1. monoclinic PbSiSn₂ (space group P2₁/m): GGA-PBEsol V/N 32.2 Å³ per atom